Calculated properties

Q: What does r²SCAN give for interstitial H next to interstitial O in α-Al2O3 [R-3c] (charge -1, C1 symmetry, local vibrational mode: the highest of 5, mainly a stretch of O-H) (remark: rough, as the stretch pulls hard on its neighbours)?
A: The Δω_harm (H→D at the defect) is -825.5 cm⁻¹, the H/D wavenumber ratio in the harmonic approximation on deuteration of the defect is 1.373 and the ¹⁶O → ¹⁸O isotope shift of the harmonic frequency for an O atom 0.99 Å from the defect H atom is -9.2 cm⁻¹.

Task: estimate the transition-state theory on optB88-vdW//r²SCAN+rVV10 result for MoO2Cl2 adsorbed on a full inhibitor layer of ethanol (bound by EtOH → C2H5O* + ½ H2; 5.9 per nm²) on bare Mo(110) (1.54 nm² cell, gas at 10 Pa) (remark: not checked against measurements; it binds more strongly between the inhibitors; the adsorbed precursor is ionized, so this holds only at about one per cell; with estimated vibrations).
Answer: log10 of the equilibrium site occupancy (fraction of sites) by the intact molecule at 400 °C, neglecting reactions -4.1

Task: estimate the DD-RSH-CAM result for Si on Hf's site in monoclinic HfO2 [P21/c].
Answer: nearest-neighbour Si–O distance, charge state +4 1.67 Å, off-center displacement of Si (charge state +4) 0.58 Å, nearest-neighbour Si–O distance, charge state +2 1.63 Å, off-center displacement of Si (charge state +2) 0.65 Å, nearest-neighbour Si–O distance, charge state 0 1.63 Å and off-center displacement of Si (charge state 0) 0.53 Å

Task: estimate the PBE0-D3(BJ)//ωB97X-D3(BJ) result for the reactant complex in the gas-phase reaction of MoO2Br2 with HOSiH2OSiH2OH to give MoO(OSiH2OSiH2OH)(OH)Br2 (singlet; path: proton relay through the neighboring OH; second reactant: a molecular model of a pair of neighbouring silanols; surface modeled: silica) (remark: not checked against measurements).
Answer: relative enthalpy at 298 K (vs. separated reactants) -45.1 kJ mol⁻¹